| Compound | System | Theory | Remark | Lower limit of log10(uptake rate on TiN(100) / uptake rate on SiO$_{2}$) at 350 °C | Upper limit of log10 of the uptake rate on TiN(100) over that on SiO$_{2}$ at 350 °C |
|---|---|---|---|---|---|
| TiN(100) (bare) versus OH-terminated a-SiO$_{2}$ at 4.1 per nm² | initial uptake of (benzene)(1,3-cyclohexadiene)ruthenium after the inhibitor bis(dimethylamino)dimethylsilane (100 Pa; a layer with a one-molecule gap in each cell wherever it stays), precursor at 10 Pa | transition-state theory on optB88-vdW//r2SCAN+rVV10 (no better than guessing on published processes) | r2SCAN+rVV10 missed its lab check on sticking probabilities; first steps on ideal surfaces, not a film's selectivity; one patch of a glass that a learned potential made; the limits are for a further step that takes 1 s or no time; the slab has a lower form; this approach missed its lab check on selectivity; uptake on SiO2 is rough; uptake on TiN(100) is rough | 12.6 | 15.4 |